First-principles data

amorphous indium gallium zinc oxide with an atomic ratio of In:Ga:Zn = 3:2:1, O atom (bonded to 2 In and 2 Zn; 3.18 Å from the defect) at an O vacancy holding two H (charge +2; as one H on metal and a hydroxyl; the missing O was bonded to 2 In, 1 Ga and 1 Zn; nearest metals Ga at 1.9 Å, Zn at 2.4 Å, In at 2.7 Å, In at 3.0 Å and In at 3.7 Å) by r²SCAN (remark: not checked against measurements; a learned potential made the glass; without the cell's charged background, about 0.2 eV higher per unit of positive charge; with the core hole its sign may differ) => initial-state O 1s binding-energy shift (relative to its element's mean in the defect-free film) 0.51 eV, initial-state O 1s binding-energy shift (relative to the same atom without the defect) 0.15 eV
[Ag(C2H4NO2)(H2O)3] in water, distorted seesaw, singlet, ligand bound by 1 amine N; ligand, in any protonation state: glycinate by B3LYP-D4/C-PCM with no outer waters => highest harmonic wavenumber 3824 cm-1
gaseous IrMeCl3⁻, singlet, anion of: trichloro(methyl)iridium by ωB97X-D3(BJ) (remark: a ground state's spin is unsure) => Ir-C distance 1.996 Å, shortest Ir-Cl distance (center to ligand) 2.232 Å, longest Ir-Cl distance (center to ligand) 2.328 Å, smallest C-Ir-Cl angle 92 degrees, largest C-Ir-Cl angle 106 degrees, smallest Cl-Ir-Cl angle 95 degrees
wurtzite GaN, substitutional cobalt impurity at the gallium site, charge 0, spin 2, about Cs symmetry, nucleus: Ga with 4 N at 1.94 to 1.96 Å, 3.16 Å from the atom with the most spin by DD-PBE0 on HSE06 geometries (remark: the isotropic part lacks core polarization) => isotropic ⁶⁹Ga hyperfine coupling a 6.40 MHz, axial ⁶⁹Ga hyperfine coupling b (A∥ = a + 2b) 1.51 MHz
amorphous Ga-Zn oxide (Ga:Zn = 1:1), Zn atom (bonded to 4 O; 3.76 Å from the defect) at interstitial H (charge +1; as a hydroxyl; nearest metals Zn at 2.3 Å, Zn at 2.4 Å, Zn at 2.5 Å, Zn at 2.8 Å and Zn at 3.2 Å) by r²SCAN (remark: not checked against measurements; a learned potential made the glass; without the cell's charged background, about 0.2 eV higher per unit of positive charge; with the core hole its sign may differ) => initial-state Zn 1s binding-energy shift (relative to its element's mean in the defect-free film) -0.27 eV, initial-state Zn 1s binding-energy shift (relative to the same atom without the defect) 0.07 eV
the reaction CHNCH2CH2N* → NCH2CH2N* + CH* on Al/Ni-terminated NiAl(110) by RPBE//rev-vdW-DF2 (remark: not checked against measurements) => reaction energy (each species adsorbed separately) -0.17 eV
amorphous TiO2 with 4.1 OH per nm², methoxo(methyl)bis(methylcyclopentadienyl)hafnium adsorbed, 1.46 nm² cell by transition-state theory on optB88-vdW//r²SCAN+rVV10 (remark: not checked against measurements; one patch of a glass that a learned potential made) => Arrhenius activation energy of molecular desorption (250 °C) 1.53 eV, log10 of the rate constant of molecular desorption in s⁻¹ (150 °C) 3.6, log10 of the rate constant of molecular desorption in s⁻¹ (250 °C) 7.1, log10 of the rate constant of molecular desorption in s⁻¹ (350 °C) 9.5, log10 of the rate constant of molecular desorption in s⁻¹ (450 °C) 11.1
gaseous TeH(SH), name: hydrido(sulfanyl)tellurium by B2GP-PLYP-D3(BJ)//ωB97X-D3(BJ) (remark: not checked against measurements) => vertical ionization energy 8.84 eV, adiabatic ionization energy 8.35 eV, vertical electron affinity 0.05 eV, adiabatic electron affinity 1.05 eV, anion vertical detachment energy 1.89 eV